crystal & case & method & remark & energy of the solute at its most stable segregation site minus that on a substitutional site in bulk RhAl [eV] \\
\hline
Ti_Al at the Σ3 (112)[1$\bar{1}$0] STGB in CsCl-type RhAl & one impurity atom per 0.87 nm² & r2SCAN & not checked against measurements & -0.23 \\